Simulation summary

Q: What does r2SCAN give for the (101) surface of Cd3GeO5 (P4/nmm)?
A: The surface energy is 0.88 J/m².

Task: estimate the r2SCAN result for intermetallic YCuIn (11-21) (P-62m).
Answer: surface energy 1.19 J/m²

Q: What does r2SCAN give for NaLa2CuGa2Ta2O12 (111) (P42/n) (remark: may be polar)?
A: The surface energy is 1.27 J/m².

Q: What does PBEsol give for a (110) slab of titanium phosphide (Ti3P) (Pnma)?
A: The surface energy is 2.25 J/m².

Task: estimate the r2SCAN result for a (010) slab of zinc indium tin nitride (ZnIn2SnN4) (Pmn21).
Answer: surface energy 1.50 J/m²

Q: What does r2SCAN give for intermetallic ErZrIr6 (112) (P4/mmm)?
A: The surface energy is 2.28 J/m².

Q: What does r2SCAN give for a (130) slab of hafnium phosphide (Hf3P) (Cmcm)?
A: The surface energy is 1.93 J/m².

Q: What does r2SCAN give for intermetallic Hf3Zr3TaOs2 (001) (I4mm)?
A: The surface energy is 1.40 J/m².

Q: What does r2SCAN give for the (116) surface of Ir4Be3Si (I4/mmm)?
A: The surface energy is 2.77 J/m².

Task: estimate the r2SCAN result for Na7CuTa4Sb4O24 (201) (P-4) (remark: may be polar).
Answer: surface energy 1.34 J/m²

Q: What does r2SCAN give for the (100) surface of CoNi3 (Pmma)?
A: The surface energy is 2.17 J/m².

Task: estimate the r2SCAN result for the (21-30) surface of Hf6CoGeSb (P-6) (no spin).
Answer: surface energy 1.85 J/m²

Q: What does r2SCAN give for T2-Ta5SiB2 (110)?
A: The surface energy is 3.26 J/m².

Task: estimate the r2SCAN result for intermetallic CoNi (001) (Pmma).
Answer: surface energy 2.39 J/m²

Q: What does r2SCAN give for ordered In0.75Ga0.25N (100) (Pmn21)?
A: The surface energy is 1.59 J/m².

Task: estimate the r2SCAN+rVV10 result for a (211) slab of indium sulfide (InS) (Fm-3m) (remark: perhaps lowered by a distortion).
Answer: surface energy 0.13 J/m²

Q: What does r2SCAN give for the (201) surface of Sr2BeSi2O7 (P-421m)?
A: The surface energy is 0.99 J/m².

Q: What does r2SCAN give for Ta3W2SiB2 (001) (I4cm)?
A: The surface energy is 3.18 J/m².

Task: estimate the r2SCAN result for intermetallic Er2RuIr (331) (Fm-3m).
Answer: surface energy 1.98 J/m²

Task: estimate the r2SCAN result for CsK2YNb2O8 (0001) (P-3).
Answer: surface energy 0.38 J/m²

Q: What does r2SCAN give for intermetallic YIrZn (11-20) (P-62m)?
A: The surface energy is 1.43 J/m².

Task: estimate the r2SCAN result for ordered Hf0.875Zr0.125O2 (001) (I-4m2).
Answer: surface energy 1.40 J/m²

Q: What does r2SCAN give for a (100) slab of scandium aluminum oxide (Sc6Al2O) (Fm-3m)?
A: The surface energy is 1.30 J/m².

Task: estimate the r2SCAN result for intermetallic HoCoNi2Be2 (001) (Cmmm).
Answer: surface energy 2.15 J/m²

Task: estimate the r2SCAN result for a (001) slab of Sr-gehlenite (Sr2Al2SiO7) (P-421m).
Answer: surface energy 1.30 J/m²

Q: What does r2SCAN give for intermetallic TaIr6Ga (110) (Fm-3m)?
A: The surface energy is 2.73 J/m².

Task: estimate the r2SCAN result for BeZnGa4SnGeP8 (104) (P-421m).
Answer: surface energy 0.98 J/m²

Q: What does r2SCAN give for a (10-17) slab of sodium copper tantalum oxide (Na3CuTa4O12) (R3)?
A: The surface energy is 1.02 J/m².

Experiment gives CdO (Fm-3m) a mean surface energy of 0.5 J/m² (rough surface enthalpy from heat of dissolution of powder, heat of solution calorimetry).
Q: What does PBEsol give for rock-salt CdO (100)?
A: The surface energy is 0.69 J/m².

Task: estimate the r2SCAN result for intermetallic MnFe4CoRh2 (112) (P4/nmm).
Answer: surface energy 2.46 J/m²

Q: What does r2SCAN give for D03 TaW3 (111)?
A: The surface energy is 3.81 J/m².

Q: What does r2SCAN give for SrLaScSiO6 (210) (F-43m)?
A: The surface energy is 1.54 J/m².